With PBEsol, we obtain for wurtzite cadmium telluride a Debye characteristic temperature from elastic data of 158.8 K. When CdTe (zinc blende, F-43m) is measured, the Debye temperature is 163 K (from elastic constants).
With PBEsol, we obtain for Ag₇In (space group Fmmm) a Debye characteristic temperature from elastic data of 221.2 K.
Calculations on In₂C₃N₆ (space group C2/m) with PBEsol yield a Debye characteristic temperature from elastic data of 392.7 K.
Calculations on Pb₃YTe₄ (space group Cmmm) with PBEsol yield a Debye characteristic temperature from elastic data of 124.2 K.
Calculations on Pd₂Au₃In₂ (space group C2/m) with PBEsol yield a Debye characteristic temperature from elastic data of 198.5 K.
Calculations on NbPd2Au (space group R-3m) (on the lattice of VPd2Au) with PBEsol yield a Debye characteristic temperature from elastic data of 305.8 K.
Calculations on Ni₅SnAs₂ (space group Immm) with PBEsol yield a Debye characteristic temperature from elastic data of 361.0 K.
Calculations on BaSrRu2Rh4In8 (space group P2/m) with PBEsol yield a Debye characteristic temperature from elastic data of 268.7 K.